Computed values

periclase (MgO), Al_Mg-B_Mg complex, charge +1, Cs symmetry, local vibrational mode: the 2nd highest of 3 by RPBE at r2SCAN's lattice (remark: its lab check passed, but had no case like this) → vibrational frequency in the harmonic approximation 770 1/cm